HSE06 band edges on the r2SCAN+rVV10 line-up gives a shorted capacitor of polar (Pca21) Hf0.5Zr0.5O2 (001) between Mo(110) electrodes (8 cation planes thick, ordered alloy, bcc Mo strained to fit the film, abrupt single-domain model, polarization counted from cubic fluorite, with 1/2 O removed and 1/2 N added for each outermost cation at its top interface, polarized away from the top interface) (remark: this method missed its lab check) an E_C − E_F at the interface that the polarisation points away from of 1.93 eV, a Φ_n (P pointing toward the interface) of 1.86 eV, a p-type SBH (polarization away from the interface) of 3.84 eV and an E_F − E_V at the interface that the polarisation points towards of 3.91 eV.
PBE0-D3(BJ) on r2SCAN+rVV10 geometries gives the reaction Se-Se + HF → Se-F + H-Se of one molecule with one Se-Se bond in amorphous GeSe2 network (at one 2.31 Å bond picked as typical, with the attacked Se bonded to 1 Se and 1 Ge, and the leaving Se to 1 Se and 1 Ge at an angle of 100° to the bond) (remark: a learned potential made the glass; the attacked bond doesn't fully break) a theoretical Γ-point band gap of the cell at the transition state of 2.23 eV and a theoretical E_g(Γ) of the product cell of 2.20 eV.
r2SCAN with a full core hole gives an O atom (neighbours Ga at 1.91 Å (which has 5 O), Zn at 2.08 Å (4 O), Zn at 2.09 Å (4 O), In at 2.21 Å (6 O); 2.25 Å from the defect) at an O vacancy (charge +2; the missing O was bonded to 1 In, 1 Ga and 2 Zn; nearest metals Zn at 1.7 Å, In at 2.3 Å, Ga at 2.5 Å, Zn at 3.1 Å and Zn at 3.3 Å) in a-InGaZnO (In:Ga:Zn = 1:1:2) (broadening width 1 eV, energies corrected to reproduce the experimental peak in ZnO) (remark: such values missed their lab check; a learned potential made the glass; includes a lasting rearrangement of the glass) a photon energy at which the O K-edge absorption cross section first reaches 0.25 Mb of 532.05 eV, a normalized first moment of the O K-edge XAS spectrum over 528–548 eV of 538.53 eV, a X-ray absorption peak energy E_p (O K edge, 1st of 3 peaks) of 533.6 eV, a hν at the 2nd of 3 O K-edge absorption maxima of 536.4 eV and an energy of the 3rd of 3 peaks in the O K-edge XAS spectrum of 543.0 eV.
r²SCAN gives defect complex of Sn_Ga and H near the interface of amorphous HfO2 on amorphous InGaZnO4 (depth in a-InGaZnO4 = 6.2 Å, relative to interface 1) (remark: one site in one model; not checked against measurements) a binding energy of H relative to interstitial H at 5.8 Å into the amorphous InGaZnO4, positive for bound, E_F at the a-InGaZnO4 VBM of -0.59 eV, an E_b(H) referenced to H interstitial 5.8 Å inside a-InGaZnO4, bound > 0, E_F = midgap of a-InGaZnO4 of -0.59 eV and a binding energy versus interstitial H 5.8 Å into amorphous InGaZnO4, positive if bound, n-type limit with E_F at the a-InGaZnO4 CBM of -0.59 eV.
transition-state theory on r2SCAN+rVV10 (no better than guessing on published processes) gives the initial uptake of RuO4 with no inhibitor on bare Ru(0001) versus amorphous SiO2 with 4.1 Si-CH3 per nm² (precursor at 10 Pa) (remark: this method missed its lab check on sticking probabilities; first steps on ideal surfaces, not a film's selectivity; one patch of a glass that a learned potential made; the slab may have a lower form; this approach missed its lab check on selectivity; uptake on Ru(0001) may be too high; uptake on methylated SiO2 may be too low) a log10 of the uptake rate on Ru(0001) over that on methylated SiO2 (150 °C) of 13.6, a log10 of the uptake rate on Ru(0001) over that on methylated SiO2 (250 °C) of 11.7 and a log10 of the uptake rate on Ru(0001) over that on methylated SiO2 (350 °C) of 10.4.
r²SCAN gives Ge on Al's site next to interstitial O in alpha-Al2O3 in R-3c (charge -3, atom: Al with 7 O at 1.83 to 2.35 Å, 1.9 Å from the defect) a ground-state Bader charge of Al of 2.52 e and a shift in the QTAIM atomic charge of Al from its value in the defect-free crystal of 0.00 e.
harmonic transition-state theory on RPBE//rev-vdW-DF2 predicts that *BBB → *B2 + *B on NbSi2(10-12) (Si-terminated) (remark: the saddle has no imaginary mode on a rigid slab; the surface itself rearranges) has a log10 of the reverse rate coefficient in s⁻¹ per surface site at 300 °C, for unit coverages of the reacting species of 9.0.
transition-state theory on r2SCAN+rVV10 gives the reaction P-O + NH3 → P-NH2 + H-O of one molecule with one P-O bond in phosphosilicate glass with one P to eight Si (modelled as Si32P4O74) (at one 1.59 Å bond picked for a low transition state, with the attacked P bonded to 4 O, and the leaving O to 2 P at an angle of 132° to the bond) (remark: not checked against measurements; the glass is a bond-switching model; the highest of 2 saddles; rough, as the saddle's unstable mode wasn't resolved; a higher saddle may lie on the way; no tunnelling or back reaction) a log10 of the pre-exponential factor in s⁻¹ at 900 °C, including the zero-point contribution of 11.2.
optB88-vdW on rev-vdW-DF2 geometries gives an ordered monolayer of the amine C12H27N (R-NH2 → RNH2*, R = dodecyl) on bare Ru(0001) surface (areal density 3.97 nm⁻², 1-molecule supercell) (remark: not checked against measurements) a ΔE_rxn per molecule (vs uncoated surface + gas, negative if favourable) of -2.46 eV.
LAK on r2SCAN geometries gives a Ga atom (bonded to 4 O; 3.41 Å from the defect) at interstitial H (charge -1; as a hydroxyl; nearest metals In at 2.6 Å, Ga at 2.6 Å, Ga at 3.1 Å, In at 3.3 Å and Ga at 3.4 Å) in amorphous InGaZnO4 of low density (5.53 g/cm³) (remark: such values missed their lab check; a learned potential made the glass; metals trap two of the electrons, and in HSE06 such forms are almost never as stable as charge +1) a ⁷¹Ga QCC (C_Q) of 15.9 MHz.
RPBE predicts that an isolated Cu adatom on one Nb layer pseudomorphic with Ta(110) (remark: the same calculation in r2SCAN+rVV10 missed its lab check on metal adatoms; the added element's arrangement is assumed) has a ΔE_ads from the free atom (negative = exothermic) of -2.976 eV.
LC-ωPBE-D3(BJ)/SMD//B3LYP-D4 gives the aqueous cleavage of the Ge-O bond of GeCl3-OGeH3 (a cluster model of GeO2) by HCl (3 further explicit waters, etchant at 1 mol/L, its parts already together, associative path) (remark: this method missed its lab check) a G(reactant complex) − G(separated reactants) at 25 °C of 27.5 kJ mol⁻¹, a Gibbs free energy change at 25 °C from the separated reactants to transition state 1 (Ge-Cl bond-forming step) of 45.6 kJ mol⁻¹, a G(first intermediate, adduct) − G(separated reactants) at 25 °C of 40.3 kJ mol⁻¹, a Gibbs energy ΔG of transition state 2 (transfer of hydrogen) relative to the infinitely separated reactants at 25 °C of 44.6 kJ mol⁻¹, a free energy of intermediate 2 (an adduct) with respect to the isolated reactants at 25 °C of 44.1 kJ mol⁻¹ and a Gibbs free energy of TS3 (Ge-O bond cleavage) relative to the separated reactants at 25 °C of 55.8 kJ mol⁻¹.